Computed values

Within r2SCAN, the B1 Cu2 Se3 (100) surface [Cmc2<sub>1</sub>] (11.0 Å slab) is found to have a workfunction of 5.44 eV.
Within HSE06, a film with its surfaces parallel to the (110) planes of Pt2 Rh1 Ti3 (thickness ≈ 8 Å, indexed as {110} in the underlying tetragonal cell, Au substituted for the outermost Pt) is found to have a workfunction of 4.43 eV.
the Cu2 Mo1 Ni1 (110) surface [P4mm] (3.7 Å slab) was studied in HSE12s, where its workfunction equals 4.42 eV.
Within GAM, the Ni2 Ru1 W1 (100) surface [I-4m2] (3.7 Å slab) is found to have a workfunction of 4.63 eV.
the Cu3 Ir1 (11-20) surface [R-3m] (6.5 Å slab) was studied in LDA, where its workfunction equals 4.77 eV.
Within r2SCAN, the Cr1 Mo8 W2 (100) surface [C2/m] (22.9 Å slab) is found to have a workfunction of 4.26 eV.
Within LDA, a film with its surfaces parallel to the (110) planes of Al1 Ru4 Ta2 Ti1 (ca. 9 Å thick, outermost aluminum exchanged for iridium) is found to have a workfunction of 4.70 eV.
Within vdW-DF-cx, the Ir6 Ti5 V1 (001) surface [Immm] (18.2 Å slab) is found to have a workfunction of 4.05 eV.
Within HISS, the B1 Ga1 Mn1 (110) surface [Cmmm] (11.1 Å slab) (remark: doubtful) is found to have a workfunction of 4.45 eV.
A film with its surfaces parallel to the (0001) planes of Co2 Se3 (around 10 Å in thickness) was studied in MVS (remark: doubtful: the cells may differ in a second way, such as a distortion that only some of them made, so their differences needn't come from the stated change), where its workfunction equals 4.82 eV.
the Ag3 In1 Zn3 (0001) surface [P6<sub>3</sub>/m] (9.3 Å slab) was studied in PBEsol, where its workfunction equals 4.54 eV.
Within vdW-DF3-opt2, a film with its surfaces parallel to the (110) planes of Ru2 Si1 Ti1 (ca. 15 Å thick, outermost silicon exchanged for lead) is found to have a workfunction of 4.36 eV.
the Nb3 Se4 (0001) surface [P6<sub>3</sub>/m] (3.4 Å slab) was studied in vdW-DF-C09, where its workfunction equals 4.39 eV.
Within HSE12s+SOC, the Al5 Rh1 Ru4 (101) surface [P4/mmm] (8.7 Å slab) is found to have a workfunction of 3.93 eV.
Within r2SCAN, the Cr3 V2 W1 (100) surface [Cmmm] (6.2 Å slab) is found to have a workfunction of 4.90 eV.
the Ag1 Mg1 Sn1 (110) surface [I4/mmm] (9.0 Å slab) was studied in HSE06, where its workfunction equals 3.97 eV.
Within LDA, a film with its surfaces parallel to the (11-20) planes of C2 Te1 Y4 (slab thickness of about 7 Å, indexed in the ordered cell, Te atoms nearest the surface replaced with Se) is found to have a workfunction of 2.95 eV.
the Co1 Cu4 Pt1 (10-10) surface [P-3m1] (13.5 Å slab) was studied in PBEsol, where its workfunction equals 4.88 eV.
the Co1 Ge4 Ni1 Ru2 (010) surface [Cm] (9.3 Å slab) was studied in HSEsol, where its workfunction equals 4.90 eV.
Within HSEsol, the Hf2 N6 Sc3 Zr1 (010) surface [C2/m] (9.5 Å slab) (remark: doubtful: the k-mesh, or the interpolation on it, may be too coarse) is found to have a workfunction of 2.69 eV.
the Co1 Ru2 (11-20) surface [P-6m2] (4.0 Å slab) was studied in HSEsol, where its workfunction equals 4.31 eV.
The (101) surface of Hf2IrCo2 [P4/mbm] (9.1 Å film) was studied in PBEsol, where its workfunction equals 3.81 eV.
Within PBEsol, a (11-20) film of Zr3C (about 8 Å thick) is found to have a workfunction of 3.22 eV.
A film with its surfaces parallel to the (0001) planes of Co3 Ge2 Zn2 (slab thickness of about 13 Å, indexed in the ordered cell, Zn atoms nearest the surface replaced with Cd) was studied in PBEsol, where its workfunction equals 3.93 eV.